Simulation summary

Q: What does DFT-LDA give for Ta3Li2 in I4/mmm?
A: The density of states within about 0.4 eV of the Fermi level is 0.724 states/eV per atom.

Task: estimate the optB86b-vdW result for W2Ti2S7Se in P3m1 (biaxial ε∥ = -1.5%, (0001) plane).
Answer: density of states within about 0.4 eV of the Fermi level 0.282 states/eV per atom

Q: What does r2SCAN+D3(BJ) give for Hf6TeSe3 in Amm2?
A: The density of states within about 0.4 eV of the Fermi level is 0.355 states/eV per atom, the highest zone-centre vibration of the computed cell is 210.9 cm⁻¹ and the energy of mixing from Hf3Te2 and Hf3Se2 in the I4/mmm structure is 8.574 meV/atom.

Task: estimate the DFT-LDA result for Hf4PbSiAs6 in I-42m.
Answer: density of states within about 0.4 eV of the Fermi level 0.376 states/eV per atom

Q: What does rMS-RPBEl give for Mg6NiPtPd4 in I4/mmm (uniaxially strained by +1.6% along [001])?
A: The density of states within about 0.4 eV of the Fermi level is 0.287 states/eV per atom.

Task: estimate the rev-vdW-DF2 result for Hf3ZrTi2Au3Cu3 in Cmm2.
Answer: density of states within about 0.4 eV of the Fermi level 0.559 states/eV per atom

Q: What does PBEsol+SOC give for NdIr2 in Fd-3m?
A: The density of states within about 0.4 eV of the Fermi level is 2.397 states/eV per atom, the largest spin moment on one atom is 2.915 μB and the largest orbital moment on one atom, in size is 2.052 μB.

Task: estimate the DFT-LDA result for Y6In2GaP3 in C2/m.
Answer: density of states within about 0.4 eV of the Fermi level 0.500 states/eV per atom

Q: What does rMS-RPBEl give for PtPd2Ga in Fmmm?
A: The density of states within about 0.4 eV of the Fermi level is 0.586 states/eV per atom.

Q: What does BEEF-vdW give for Hf2SnBiSb2 in Cm?
A: The density of states within about 0.4 eV of the Fermi level is 0.415 states/eV per atom and the energy of mixing from Hf2SnSb3 and Hf2SnBi3 in the P-4m2 structure is 17.31 meV/atom.

Task: estimate the DFT (PBEsol) result for TiTa3Si2 in Fmm2.
Answer: density of states within about 0.4 eV of the Fermi level 0.614 states/eV per atom and highest zone-centre vibration of the computed cell 449.5 cm⁻¹

Task: estimate the HSE06 hybrid DFT result for Ba2Zn2Al in C2/m.
Answer: density of states within about 0.4 eV of the Fermi level 0.550 states/eV per atom

Q: What does r2SCAN meta-GGA give for GaAl2AsN2 in P3m1?
A: The density of states within about 0.4 eV of the Fermi level is 0.114 states/eV per atom.

Q: What does HSE06 hybrid DFT give for W2NbCN2 in Imm2 (cell parameters taken from Ta2NbCN2)?
A: The density of states within about 0.4 eV of the Fermi level is 0.258 states/eV per atom.

Q: What does r2SCAN meta-GGA give for V4CrFe3 in C2?
A: The density of states within about 0.4 eV of the Fermi level is 0.955 states/eV per atom and the highest zone-centre vibration of the computed cell is 345.0 cm⁻¹.

Task: estimate the vdW-DF3-opt2 result for TiNb2N3 in P63/mmc.
Answer: density of states within about 0.4 eV of the Fermi level 0.364 states/eV per atom

Task: estimate the AM05 result for FeRu3Pt8 in C2/m (remark: not the ground state; doubtful).
Answer: density of states within about 0.4 eV of the Fermi level 1.135 states/eV per atom

Q: What does DFT (PBEsol) give for Pt3RhCu2Al6 in I4mm (biaxial ε∥ = -1%, (001) plane)?
A: The density of states within about 0.4 eV of the Fermi level is 0.348 states/eV per atom, the energy relative to the unstrained cell is 1.529 meV/atom and the mean in-plane stress, positive in tension is -1.648 GPa.

Task: estimate the HSE06 hybrid DFT result for SnGe7C4 in P3m1 (uniaxially strained by +0.5% along [11-20]).
Answer: density of states within about 0.4 eV of the Fermi level 0.112 states/eV per atom, energy relative to the unstrained cell 0.231 meV/atom and uniaxial stress, positive in tension 0.872 GPa

Q: What does OFR2 give for MgZnTe2 in P-31m?
A: The density of states within about 0.4 eV of the Fermi level is 0.242 states/eV per atom.

Task: estimate the DFT-LDA result for Hf3STe5 in R3.
Answer: density of states within about 0.4 eV of the Fermi level 0.241 states/eV per atom

Q: What does DFT-LDA give for stannite-type CZGeSe?
A: The density of states within about 0.4 eV of the Fermi level is 0.132 states/eV per atom.

Task: estimate the GAM result for Co9CuPd2 in Immm.
Answer: density of states within about 0.4 eV of the Fermi level 1.197 states/eV per atom, spin polarisation near the Fermi level -78.23 % and largest spin moment on one atom 1.962 μB

Task: estimate the DFT-LDA result for Ca2AgAuP2 in C2/m.
Answer: density of states within about 0.4 eV of the Fermi level 0.203 states/eV per atom and energy of mixing from CaAuP and CaAgP in the P63/mmc structure 3.058 meV/atom

Q: What does r2SCAN meta-GGA give for LaRh2Pt3 in Cmmm?
A: The density of states within about 0.4 eV of the Fermi level is 0.733 states/eV per atom.

Task: estimate the AM05 result for Zr3Al3Si2C4 in P-3m1 (cell parameters taken from Ti3Al3Si2C4).
Answer: density of states within about 0.4 eV of the Fermi level 0.293 states/eV per atom

Q: What does DFT (PBEsol) give for Ti6Nb3NiPd2 in Cmmm (under +3.38% shear between [100] and [001])?
A: The density of states within about 0.4 eV of the Fermi level is 1.016 states/eV per atom, the energy relative to the unstrained cell is 3.526 meV/atom and the shear stress is 2.178 GPa.

Q: What does WC give for HfTaSi in P4/nmm?
A: The density of states within about 0.4 eV of the Fermi level is 0.434 states/eV per atom.

Task: estimate the PBEsol+SOC result for TiCo2Al3 in P4/mmm.
Answer: density of states within about 0.4 eV of the Fermi level 0.620 states/eV per atom

Q: What does optB88-vdW give for ZrTaSi in P4/nmm?
A: The density of states within about 0.4 eV of the Fermi level is 0.433 states/eV per atom.

Task: estimate the DFT-LDA result for MnGaSn in I4mm (+1.5% biaxial strain in the (001) plane, other dimensions held).
Answer: density of states within about 0.4 eV of the Fermi level 0.775 states/eV per atom and largest spin moment on one atom 3.090 μB

Q: What does vdW-DF3-opt1 give for La4Zn in I4/mmm?
A: The density of states within about 0.4 eV of the Fermi level is 1.295 states/eV per atom.